{"compound": "polar Pca2_1 Hf0.5Zr0.5O2(001) slab between the Ta faces of two TaN(111) electrodes shorted together", "system": "ordered alloy slab spanning 8 cation planes, NaCl-structure TaN constrained to the film's in-plane lattice, one domain, abrupt interfaces, 1/2 extra nitrogen per outermost cation at the top interface, P referenced to cubic fluorite and pointing at that interface", "method": "RPBE on r2SCAN+rVV10 geometries", "remark": "the same calculation in HSE06 missed its lab check; an electrode reconstructed; the film became distorted at an interface", "electron barrier (interface that the polarization points away from) [eV]": 0.95, "electron barrier (interface that the polarization points toward) [eV]": 0.82, "hole barrier (interface that the polarization points away from) [eV]": 3.19, "hole barrier (interface that the polarization points toward) [eV]": 3.31}
{"compound": "shorted capacitor of tetragonal (P42/nmc) ZrO2 (100) between RuAl(110) electrodes", "system": "8 cation planes thick, clamped to the polar phase's lattice, pseudocubic indices, fourfold axis in the plane along the polar phase's long axis, CsCl-type RuAl strained to fit the film, abrupt single-domain model", "method": "PBEsol with a finer k-mesh on r2SCAN+rVV10 geometries", "remark": "the same calculation in HSE06 missed its lab check", "electron barrier (mean of both interfaces) [eV]": 0.92, "hole barrier (mean of both interfaces) [eV]": 3.12}
{"compound": "a shorted capacitor of wurtzite Ga0.67Sc0.33N (0001) between Al-ended IrAl(001) electrodes", "system": "8 cation planes thick, ordered alloy with zigzag chains of the rarer cation, CsCl-type IrAl strained to fit the film, abrupt single-domain model", "method": "spin-polarized r2SCAN+rVV10 on geometries relaxed without spin", "remark": "the same calculation in HSE06 missed its lab check", "electron barrier (interface that the polarization points away from) [eV]": 0.71, "electron barrier (interface that the polarization points toward) [eV]": 1.93, "hole barrier (interface that the polarization points away from) [eV]": 2.78, "hole barrier (interface that the polarization points toward) [eV]": 1.56}
{"compound": "RuAl(110)/Pca2_1-Hf0.5Zr0.5O2(001)/RuAl(110) heterostructure under short-circuit boundary conditions", "system": "8 cation planes thick, ordered alloy, CsCl-type RuAl strained to fit the film, abrupt single-domain model, polarization counted from cubic fluorite, with 1/2 O removed and 1/2 N added for each outermost cation at its top interface, polarized away from the top interface", "method": "LDA on r2SCAN+rVV10 geometries", "remark": "the same calculation in HSE06 missed its lab check", "electron barrier (interface that the polarization points away from) [eV]": 1.33, "electron barrier (interface that the polarization points toward) [eV]": 1.35, "hole barrier (interface that the polarization points away from) [eV]": 2.66, "hole barrier (interface that the polarization points toward) [eV]": 2.64}
{"compound": "a shorted capacitor of wurtzite Al0.67Sc0.33N (0001) on Mo(110) and under Al(111)", "system": "8 cation planes thick, ordered alloy with zigzag chains of the rarer cation, bcc Mo and fcc Al strained to fit the film, abrupt single-domain model, polarized toward the top interface", "method": "HSE06 band edges on the r2SCAN+rVV10 line-up", "remark": "this method missed its lab check", "electron barrier (interface that the polarization points away from) [eV]": 1.36, "electron barrier (interface that the polarization points toward) [eV]": 1.44, "hole barrier (interface that the polarization points away from) [eV]": 2.86, "hole barrier (interface that the polarization points toward) [eV]": 2.78}
{"compound": "(001)-oriented polar orthorhombic Hf0.5Zr0.5O2 (space group Pca2_1) between short-circuited (110)-oriented tungsten electrodes", "system": "8 cation planes thick, ordered alloy, bcc W strained to the oxide's in-plane lattice, abrupt single-domain model, P relative to fluorite (cubic), top W electrode with its interface plane replaced by Mo, P toward the top interface", "method": "RPBE on r2SCAN+rVV10 geometries", "remark": "the same calculation in HSE06 missed its lab check", "electron barrier (interface that the polarization points away from) [eV]": 1.33, "electron barrier (interface that the polarization points toward) [eV]": 1.44, "hole barrier (interface that the polarization points away from) [eV]": 2.83, "hole barrier (interface that the polarization points toward) [eV]": 2.73}
{"compound": "short-circuited MoSi2(110)/wurtzite Al0.86Sc0.14N(0001)/MoSi2(110) capacitor", "system": "8 cation planes thick, ordered alloy with zigzag chains of the rarer cation, tetragonal MoSi2 strained to fit the film, abrupt single-domain model", "method": "HSE06 band edges on the r2SCAN+rVV10 line-up", "remark": "this method missed its lab check; the electrode is strained by up to 7.5%; an electrode reconstructed", "electron barrier (interface that the polarization points away from) [eV]": 2.13, "electron barrier (interface that the polarization points toward) [eV]": 2.39, "hole barrier (interface that the polarization points away from) [eV]": 2.80, "hole barrier (interface that the polarization points toward) [eV]": 2.54}
{"compound": "polar Pca2_1 Hf0.5Zr0.5O2(001) slab between the O faces of two RuO2(100) electrodes shorted together", "system": "8 cation planes thick, ordered alloy, rutile RuO2 strained to fit the film, abrupt single-domain model, polarization counted from cubic fluorite, with 1/2 O added for each outermost cation at its top interface, polarized away from the top interface", "method": "PBEsol on r2SCAN+rVV10 geometries", "remark": "the same calculation in HSE06 missed its lab check; sensitive to spin; the film became distorted at an interface", "electron barrier (interface that the polarization points away from) [eV]": 3.58, "electron barrier (interface that the polarization points toward) [eV]": 1.87, "hole barrier (interface that the polarization points away from) [eV]": 0.47, "hole barrier (interface that the polarization points toward) [eV]": 2.18}
{"compound": "wurtzite Al0.67Sc0.33N(0001) film sandwiched between two Mo(110) electrodes under short-circuit boundary conditions", "system": "8 cation planes thick, ordered alloy with zigzag chains of the rarer cation, bcc Mo strained to fit the film, abrupt single-domain model, with Hf in place of all the outermost cations at its top interface, polarized toward the top interface", "method": "HSE06 band edges on the r2SCAN+rVV10 line-up", "remark": "this method missed its lab check", "electron barrier (interface that the polarization points away from) [eV]": 1.22, "electron barrier (interface that the polarization points toward) [eV]": 1.37, "hole barrier (interface that the polarization points away from) [eV]": 2.92, "hole barrier (interface that the polarization points toward) [eV]": 2.77}
{"compound": "short-circuited TaC(111)/wz-Al0.75Y0.25N(0001)/TaC(111) heterostructure with each electrode terminated by its Ta plane", "system": "8 cation layers, ordered alloy whose minority cations form zigzag chains, rocksalt TaC pseudomorphic to the film, single ferroelectric domain, abrupt junctions", "method": "HSE06 band edges on the r2SCAN+rVV10 line-up", "remark": "this method missed its lab check; the electrode is strained by up to 6.2%", "electron barrier (interface that the polarization points away from) [eV]": 0.99, "electron barrier (interface that the polarization points toward) [eV]": 1.27, "hole barrier (interface that the polarization points away from) [eV]": 3.05, "hole barrier (interface that the polarization points toward) [eV]": 2.77}
{"compound": "(001)-oriented polar orthorhombic HfO2 (space group Pca2_1) between short-circuited (110)-oriented tungsten electrodes", "system": "8 cation planes thick, bcc W strained to fit the film, abrupt single-domain model, polarization counted from cubic fluorite, with 1 O added for each outermost cation at its top interface, polarized toward the top interface", "method": "RPBE on r2SCAN+rVV10 geometries", "remark": "the same calculation in HSE06 missed its lab check", "electron barrier (interface that the polarization points away from) [eV]": 1.63, "electron barrier (interface that the polarization points toward) [eV]": 1.65, "hole barrier (interface that the polarization points away from) [eV]": 2.91, "hole barrier (interface that the polarization points toward) [eV]": 2.89}
{"compound": "wurtzite Ga0.67Sc0.33N(0001) capacitor with Zr-terminated ZrB2(0001) electrodes under short-circuit boundary conditions", "system": "8-cation-plane film, minority cations ordered in zigzag chains, AlB2-prototype ZrB2 strained to the film's in-plane lattice, single domain", "method": "HSE06 band edges on the r2SCAN+rVV10 line-up", "remark": "this method missed its lab check; an interface reacted; carriers spilled into the film in r2SCAN+rVV10, so barriers and fields reflect a pinned band edge, not the interface", "electron barrier (interface that the polarization points away from) [eV]": 0.04, "electron barrier (interface that the polarization points toward) [eV]": 2.04, "hole barrier (interface that the polarization points away from) [eV]": 4.28, "hole barrier (interface that the polarization points toward) [eV]": 2.28}